Simulation summary

PBEsol predicts that CaGa2SnO6 (space group R-3) (remark: doubtful) has a hole effective mass mh* harmonically averaged over directions of 1.875 m₀.
MACE-MPA-0 (machine-learned potential) predicts that the (110) monoclinic MoV5 surface (space group C2/m) (slab thickness = 11.0 Å) has a specific surface energy of 2.83 J/m².
r2SCAN predicts that the (001) monoclinic Au2Ni surface (space group C2/m) (slab thickness = 6.7 Å) has a calculated energy gap of 0.00 eV.
HSE06 predicts that the (110) MnP-type PdGe surface (slab thickness = 4.5 Å) (remark: doubtful: it includes the strain energy of another functional's geometry) has a specific surface energy of 1.22 J/m².
PET-OMat-S (machine-learned potential) gives the (110) tetragonal ordered W0.625Mo0.375 surface (space group P4/mmm) (slab thickness = 11.1 Å) a specific surface energy of 3.05 J/m².
rVV10 predicts that a sheet of Re2SSeTe2 (space group P-1) (2 layers) has an effective mass of electrons of 1.54 m₀.
PBEsol gives Co substituting for Ni in YNi4In (space group F-43m) (1 in 16) a density of states N(E) averaged over approximately EF ± 0.4 eV of 0.842 states/eV per atom, a spin polarisation near the Fermi level of -4.68 % and a max. atomic spin moment ms of 0.409 μB.
HSE12s gives the (010) monoclinic SbAlTe3 surface (space group P21/m) (slab thickness = 4.0 Å) an IP of 5.92 eV.